Simulation summary

At the DFT-PBEsol level, the band of the torsion of OH bonded to Si (one mode per cell) at the reacting site before the step O-HfCl3* + MeNH2 → O-HfCl2(NHMe)* + HCl (earlier: HfCl4 binds at O-H and loses Cl as HCl) on α-cristobalite SiO2(101) with a single-silanol density of 4.9 nm⁻² (lateral cell size 1.6 nm²) (remark: not checked against measurements) shows an infrared intensity per cell for polarization perpendicular to the surface of 4.5 km/mol.